{"compound": "rutile TaO2", "space_group": "P4_2/mnm, #136", "method": "r2SCAN meta-GGA", "heat of formation [eV per atom]": -2.83}